Simulation summary

Calculations on a near-interface Si_C defect in SiO2/4H-SiC(11-20) (4H-SiC side of interface 1, depth 3.8 Å, site with 4 Si neighbors) with HISS (remark: one site in one model; the same calculation in HSE06 missed its lab check) yield a transition level above valence band of 4H-SiC (+1/0) of 0.45 eV.